First-principles data

Nb9Co4Ge (I4/mcm) by r²SCAN => proportion of the positive part of the thermal expansion coefficient α at room temperature cancelled by phonons with Grüneisen parameter γ < 0, from the r2SCAN functional 0.00 %, r2SCAN full-QHA average linear CTE at room temperature 7.9 ppm/°C
triclinic La2W2O9 by r2SCANh => electronic dielectric constant 4.32, wavenumber of the lowest optical phonon at the Γ point 64 cm⁻¹, maximum phonon frequency ω_max at Γ (with NAC) 939 cm⁻¹